Formula, Space group, Case, Functional, Remark, ⁴⁷Ti anisotropic hyperfine coupling b (A∥ = a + 2b) [MHz]
tetragonal SrTiO3, I4/mcm, "Pd on Ti's site, charge -2, spin 1, about Ci symmetry, nucleus: Ti with 6 O at 1.80 to 2.02 Å, 3.89 Å from the atom with the most spin, mean of 2 alike", DD-PBE0 on HSE06 geometries, "hardly checked against measurements for such a metal; some of the distortion may be the host's own; the orbital term is left out, and may be large", -0.66